Simulation summary

According to LC-ωPBE-D3(BJ)/SMD//B3LYP-D4, silicon–carbon bond scission by the OH⁻ ion in water for SiC or SiCO modeled as the cluster Si(CH₂SiH₃)₂(OH)-CH₂SiH₃ (associative attack at 1 molar etchant, with 3 more water molecules included explicitly) (remark: this method missed its lab check; the change with temperature is unreliable) has a log10 of the per-bond transition state theory rate in s⁻¹ at 80 °C in 1 M etchant of -8.6.
At the PBE0-D3(BJ)/SMD//B3LYP-D4 level, Si(OH)F₂-H oxidation at the Si-H bond (oxidant: HO₂⁻, solvent: water) (microsolvated by 3 additional H2O, c(etchant) = 1 mol/L, oxidation in multiple steps) (remark: this method missed its lab check; the change with temperature is unreliable) shows a log10 of the per-bond transition state theory rate in s⁻¹ at 80 °C in 1 M etchant of 2.8.
At the LC-ωPBE-D3(BJ)/SMD//B3LYP-D4 level, the reaction of the HF₂⁻ anion with SiH(SiH₃)₂–GeH₃ (model compound for SiGe) that cleaves the Si–Ge linkage in water (associative attack at 1 molar etchant, with 3 more water molecules included explicitly) (remark: this method missed its lab check; the change with temperature is unreliable; a lower path may exist; ωB97M-V's barriers for Ge and SiGe are far above those from measured etch rates) shows a log10 of the per-bond transition state theory rate in s⁻¹ at 80 °C in 1 M etchant of -7.5.
According to ωB97M-V/C-PCM//B3LYP-D4, the aqueous cleavage of the Si-O bond of C6H18O3Si3 (SMILES C[Si]1(C)O[Si](C)(C)[O:2][Si:1](C)(C)O1, between its mapped atoms) by acid hydrolysis with H3O⁺ (3 further explicit waters, etchant at 1 mol/L, associative path) (remark: this method missed its lab check; the change with temperature is unreliable; probably too high, as the hydronium must stay beside the bond) has a log10 of the per-bond transition state theory rate in s⁻¹ at 80 °C in 1 M etchant of -2.3 and a log10 of the per-bond transition state theory rate in s⁻¹ at 160 °C in 1 M etchant of -1.2.
At the PBE0-D3(BJ)/SMD//B3LYP-D4 level, the aqueous cleavage of the Si-C bond of Si(OH)3-CH=CH2 (a cluster model of a low-k film, as made or after a plasma) by F⁻ (associative attack at 1 molar etchant, with 3 more water molecules included explicitly) (remark: this method missed its lab check; the change with temperature is unreliable) shows a log10 of the per-bond transition state theory rate in s⁻¹ at 80 °C in 1 M etchant of -9.6.
According to ωB97M-V/C-PCM//B3LYP-D4, the aqueous cleavage of the Ge-H bond of Ge(SiH3)3-H (a cluster model of SiGe) by HF (3 further explicit waters, etchant at 1 mol/L, direct path with no adduct) (remark: this method missed its lab check; the change with temperature is unreliable; ωB97M-V's barriers for Ge and SiGe are far above those from measured etch rates) has a log10 of the per-bond transition state theory rate in s⁻¹ at 80 °C in 1 M etchant of -13.0.
At the LC-ωPBE-D3(BJ)/SMD//B3LYP-D4 level, the reaction of the HF₂⁻ anion with SiF₃–GeH₃ (model compound for SiGe) that cleaves the Si–Ge linkage in water (associative attack at 1 molar etchant, with 3 more water molecules included explicitly) (remark: this method missed its lab check; the change with temperature is unreliable; ωB97M-V's barriers for Ge and SiGe are far above those from measured etch rates) shows a log10 of the per-bond transition state theory rate in s⁻¹ at 80 °C in 1 M etchant of 3.4.
According to PBE0-D3(BJ)/SMD//B3LYP-D4, the aqueous oxidation of the Si-Si bond of SiH-Si across the dimer of a nine-atom cage cut from Si(100) and capped with H (a cluster model of silicon) by HO2⁻ (microsolvated by 3 additional H2O, c(etchant) = 1 mol/L, oxidation in multiple steps) (remark: this method missed its lab check; the change with temperature is unreliable) has a log10 of the per-bond transition state theory rate in s⁻¹ at 80 °C in 1 M etchant of 5.8.